DFT results

SevenNet-0 (machine-learned potential) predicts that InNiSb (F-43m) has a volume of 20 Å3/atom.

PET-OMat-S (machine-learned potential) predicts that Na2PbSiSe4 (I-42m) has a volume of 28 Å3/atom.

rVV10 predicts that MnNb2S4Se2 (P3m1) (ferromagnetic (10-10) planes stacked antiferromagnetically) has a volume of 21 Å3/atom.

HSEsol gives HfNb4 (C2/m) a volume of 18 Å3/atom.

PET-OMAD-S (machine-learned potential) predicts that BeHgGe2As4 (Fmm2) has a volume of 22 Å3/atom.

TPSS gives Ca4BiSe2Cl (I4/mmm) a volume of 28 Å3/atom.

DFT (r2SCAN) predicts that UVC2 (Pnma) has a volume of 12 Å3/atom.

WC gives YRu (P6_3/mmc) a volume of 22 Å3/atom.